First-principles data

Calculations on CoPtNi3Al3 in Pm, no. 6 with SevenNet-0 (machine-learned potential) yield an average volume per atom of 12.2 Å³ per atom.